VPSe3 (C2/m) was studied in r2SCAN meta-GGA, where its atomic volume equals 23.7 Å³/atom.